Computed values

At the transition-state theory on ωB97M-V//r2SCAN+rVV10 level, the etch step (*O)3Si(OH) + HF(g) → (*O)3SiF + H2O(g) (HF replacing OH, with a neighbouring group of the surface as the proton's relay) on silanol-terminated alpha-cristobalite SiO2 (101) surface, 4.9 OH nm⁻², all single silanols (cell area 1.63 nm²) (remark: r2SCAN+rVV10 missed its lab check on barriers) shows a log10 of the rate per vacant site in s⁻¹ for barrier crossing from the gas phase, 1 Torr and 25 °C of -19.1, a log10 of the rate per vacant site in s⁻¹ for barrier crossing from the gas phase, 1 Torr and 250 °C of -10.3, a log10 of the rate per vacant site in s⁻¹ for barrier crossing from the gas phase, 1 Torr and 600 °C of -5.7, a log10 k (k in s⁻¹) at 25 °C, starting from the adsorbed state of -18.5, a log10 k (k in s⁻¹) at 250 °C, starting from the adsorbed state of -5.6 and a log10 k (k in s⁻¹) at 600 °C, starting from the adsorbed state of 1.3. According to transition-state theory on RPBE//r2SCAN+rVV10, the reaction GeH4(g) → GeH3* + H* (dissociative adsorption) at the two atoms of one dimer (bare Si and bare Si) on clean Si(001)-(2×1) surface, εxx = εyy = +1.5% (surface supercell of 2.44 nm²) (remark: r2SCAN+rVV10 missed its lab check on barriers) has a log₁₀ of the rate of crossing the barrier from the gas, per free site, in s⁻¹, at p = 1 Torr and T = 400 °C of 0.5, a log₁₀ of the rate of crossing the barrier from the gas, per free site, in s⁻¹, at p = 1 Torr and T = 600 °C of 1.1, a log₁₀ of the rate of crossing the barrier from the gas, per free site, in s⁻¹, at p = 1 Torr and T = 800 °C of 1.5 and a log₁₀ of the rate of crossing the barrier from the gas, per free site, in s⁻¹, at p = 1 Torr and T = 1000 °C of 1.8. According to transition-state theory on r2SCAN+rVV10, the reaction PH3(g) → PH2* + H* (dissociative adsorption) at neighbouring atoms of two dimers in one row (bare Ge and bare Ge) on clean Ge(001)-2×1 (2.56 nm² cell) (remark: this method missed its lab check on barriers) has a log₁₀ of the rate of crossing the barrier from the gas, per free site, in s⁻¹, at p = 1 Torr and T = 500 °C of 4.7, a log10 k (s⁻¹) for barrier crossing from the adsorbed state, 300 °C of 7.5, a log10 k (s⁻¹) for barrier crossing from the adsorbed state, 400 °C of 8.2 and a log10 k (s⁻¹) for barrier crossing from the adsorbed state, 500 °C of 8.7. According to transition-state theory on r2SCAN+rVV10, the reaction PH3(g) + H* → PH2* + H2(g) (exchange with a surface group; the molecule's H atom bonds to the surface group's H atom, and the rest of the molecule stays on the surface) at a surface P atom on In0.5Ga0.5P(001) 2×2 surface under H coverage (one hydrogen bonded to each dimer, in-plane cell area 1.28 nm²) (remark: not checked against measurements; one random arrangement of the alloy) has a log₁₀ of the rate of crossing the barrier from the gas, per free site, in s⁻¹, at p = 1 Torr and T = 400 °C of -7.2, a log₁₀ of the rate of crossing the barrier from the gas, per free site, in s⁻¹, at p = 1 Torr and T = 550 °C of -5.4, a log₁₀ of the rate of crossing the barrier from the gas, per free site, in s⁻¹, at p = 1 Torr and T = 700 °C of -4.1, a log10 k (s⁻¹) for barrier crossing from the adsorbed state, 400 °C of -0.5, a log10 k (s⁻¹) for barrier crossing from the adsorbed state, 550 °C of 1.7 and a log10 k (s⁻¹) for barrier crossing from the adsorbed state, 700 °C of 3.2. According to transition-state theory on rev-vdW-DF2//r2SCAN+rVV10, the reaction Ge2H6(g) → GeH3* + GeH3* (dissociative adsorption) at the two atoms of one dimer (bare Ge and bare Ge) on otherwise H-covered Ge0.875Sn0.125(001)-2×1, strained to the lattice of Ge (−1.9%) (2.56 nm² cell) (remark: r2SCAN+rVV10 missed its lab check on barriers; one random arrangement of the alloy) has a log₁₀ of the rate of crossing the barrier from the gas, per free site, in s⁻¹, at p = 1 Torr and T = 300 °C of -0.6, a log₁₀ of the rate of crossing the barrier from the gas, per free site, in s⁻¹, at p = 1 Torr and T = 400 °C of -0.4, a log₁₀ of the rate of crossing the barrier from the gas, per free site, in s⁻¹, at p = 1 Torr and T = 500 °C of -0.1, a log10 k (s⁻¹) for barrier crossing from the adsorbed state, 300 °C of 6.7, a log10 k (s⁻¹) for barrier crossing from the adsorbed state, 400 °C of 7.5 and a log10 k (s⁻¹) for barrier crossing from the adsorbed state, 500 °C of 8.1. At the transition-state theory on rev-vdW-DF2//r2SCAN+rVV10 level, the reaction GeH3SiH3(g) + H* → GeH3* + SiH4(g) (exchange with a surface group; the molecule's Ge atom gives one of its own H atoms to the leaving group, and takes the surface's) at a surface Ge atom next to Ge on Si(001)-(2×1):H (simulation cell of area 2.36 nm²) (remark: not checked against measurements) shows a base-10 logarithm of the forward reaction rate (s⁻¹ per vacant site) for the gaseous reactant at 1 Torr and 400 °C of -6.1, a base-10 logarithm of the forward reaction rate (s⁻¹ per vacant site) for the gaseous reactant at 1 Torr and 600 °C of -4.0, a base-10 logarithm of the forward reaction rate (s⁻¹ per vacant site) for the gaseous reactant at 1 Torr and 800 °C of -2.6, a base-10 logarithm of the forward reaction rate (s⁻¹ per vacant site) for the gaseous reactant at 1 Torr and 1000 °C of -1.7, a log10 k for the surface reaction of the adsorbed reactant (k in s⁻¹, 400 °C) of 2.7 and a log10 k for the surface reaction of the adsorbed reactant (k in s⁻¹, 600 °C) of 5.2. According to transition-state theory on HSE06-D3(BJ)//r2SCAN+rVV10, the etch step *HfF + HF(g) → *HfF-F + H (on 1 O) (HF splitting its H-F bond; once the site has reacted with 1 HF) on pristine amorphous HfO2 surface (cell area 1.19 nm²) (remark: not checked against measurements; one patch of a glass that a learned potential made) has a log10 of the rate per vacant site in s⁻¹ for barrier crossing from the gas phase, 1 Torr and 25 °C of 4.5, a log10 of the rate per vacant site in s⁻¹ for barrier crossing from the gas phase, 1 Torr and 250 °C of 3.6, a log10 of the rate per vacant site in s⁻¹ for barrier crossing from the gas phase, 1 Torr and 600 °C of 3.2, a log10 k (k in s⁻¹) at 25 °C, starting from the adsorbed state of 6.1, a log10 k (k in s⁻¹) at 250 °C, starting from the adsorbed state of 8.6 and a log10 k (k in s⁻¹) at 600 °C, starting from the adsorbed state of 9.9. According to transition-state theory on r2SCAN+rVV10, the reaction NH2(g) + H* → NH3(g) (abstraction by a radical) at a surface C atom at a step's edge on hydrogen-terminated 4H-SiC (0001) with bilayer-height steps (surface supercell of 2.62 nm²) (remark: this method missed its lab check on barriers) has a log₁₀ of the rate of crossing the barrier from the gas, per free site, in s⁻¹, at p = 1 Torr and T = 1100 °C of 3.5, a log₁₀ of the rate of crossing the barrier from the gas, per free site, in s⁻¹, at p = 1 Torr and T = 1350 °C of 3.6 and a log₁₀ of the rate of crossing the barrier from the gas, per free site, in s⁻¹, at p = 1 Torr and T = 1600 °C of 3.7. According to transition-state theory on rev-vdW-DF2//r2SCAN+rVV10, the reaction O-H* + InMe3 → O-InMe2* + CH4 (first ligand exchange) on hydroxylated anatase TiO2(001), with 4.7 terminal OH per nm² (1.28 nm² cell) (remark: r2SCAN+rVV10 missed its lab check on barriers) has a log₁₀ of the rate of crossing the barrier from the gas, per free site, in s⁻¹, at p = 1 Torr and T = 200 °C of 4.6, a log₁₀ of the rate of crossing the barrier from the gas, per free site, in s⁻¹, at p = 1 Torr and T = 300 °C of 3.7, a log₁₀ of the rate of crossing the barrier from the gas, per free site, in s⁻¹, at p = 1 Torr and T = 400 °C of 3.2, a log10 k (s⁻¹) for barrier crossing from the adsorbed state, 100 °C of 10.0, a log10 k (s⁻¹) for barrier crossing from the adsorbed state, 200 °C of 10.7 and a log10 k (s⁻¹) for barrier crossing from the adsorbed state, 300 °C of 11.1. According to transition-state theory on r2SCAN+rVV10, the etch step (*N)2SiF2 + CHF3(g) → (*N)SiF3 + *N(CHF2) (CHF3 breaking the Si-N back bond; once the site has reacted with 1 HF) on non-crystalline Si3N4 with areal densities of 4.3 fluorine atoms/nm² and 4.3 NH groups/nm² (central Si with r(Si–F) = 1.58, 1.58 Å and r(Si–N) = 1.72, 1.74 Å before reaction, scissile bond 1.72 Å, A_cell = 1.16 nm²) (remark: this method missed its lab check on barriers; its edge-sharing tetrahedra may be unusually reactive; one patch of a glass that a learned potential made; one site of one small amorphous model; the surface is metastable, as it has a lower form) has a base-10 logarithm of the reaction rate in s⁻¹ per unoccupied site, starting from the gaseous reactant at 1 Torr and 25 °C of -42.0, a base-10 logarithm of the reaction rate in s⁻¹ per unoccupied site, starting from the gaseous reactant at 1 Torr and 250 °C of -23.1, a base-10 logarithm of the reaction rate in s⁻¹ per unoccupied site, starting from the gaseous reactant at 1 Torr and 600 °C of -12.8, a log₁₀ of the surface reaction rate constant k (s⁻¹) from the adsorbed state at 25 °C of -38.3, a log₁₀ of the surface reaction rate constant k (s⁻¹) from the adsorbed state at 250 °C of -16.9 and a log₁₀ of the surface reaction rate constant k (s⁻¹) from the adsorbed state at 600 °C of -5.5. According to transition-state theory on HSE06-D3(BJ)//r2SCAN+rVV10, the reaction O-H* + SiCl4 → O-SiCl3* + HCl (first ligand exchange) on hydroxylated α-Al2O3 substrate, (0001) face, bridging OH site density 15.3 nm⁻² (surface supercell of 1.37 nm²) (remark: r2SCAN+rVV10 missed its lab check on barriers) has a log₁₀ of the rate of crossing the barrier from the gas, per free site, in s⁻¹, at p = 1 Torr and T = 100 °C of -2.2, a log₁₀ of the rate of crossing the barrier from the gas, per free site, in s⁻¹, at p = 1 Torr and T = 200 °C of -1.4, a log₁₀ of the rate of crossing the barrier from the gas, per free site, in s⁻¹, at p = 1 Torr and T = 300 °C of -0.9, a log₁₀ of the rate of crossing the barrier from the gas, per free site, in s⁻¹, at p = 1 Torr and T = 400 °C of -0.5, a log10 k (s⁻¹) for barrier crossing from the adsorbed state, 100 °C of 1.7 and a log10 k (s⁻¹) for barrier crossing from the adsorbed state, 200 °C of 3.8. According to transition-state theory on rev-vdW-DF2//r2SCAN+rVV10, the reaction CBr4(g) → CBr3* + Br* (dissociative adsorption; CBr3 goes to the In atom and Br to the P atom) at the two atoms of one dimer (bare In and bare P) on clean InP(001)-(2×4) in the mixed-dimer model (surface supercell of 2.77 nm²) (remark: r2SCAN+rVV10 missed its lab check on barriers) has a log₁₀ of the rate of crossing the barrier from the gas, per free site, in s⁻¹, at p = 1 Torr and T = 400 °C of 1.2, a log₁₀ of the rate of crossing the barrier from the gas, per free site, in s⁻¹, at p = 1 Torr and T = 550 °C of 1.3, a log₁₀ of the rate of crossing the barrier from the gas, per free site, in s⁻¹, at p = 1 Torr and T = 700 °C of 1.3, a log10 k (s⁻¹) for barrier crossing from the adsorbed state, 400 °C of 8.0, a log10 k (s⁻¹) for barrier crossing from the adsorbed state, 550 °C of 8.8 and a log10 k (s⁻¹) for barrier crossing from the adsorbed state, 700 °C of 9.3.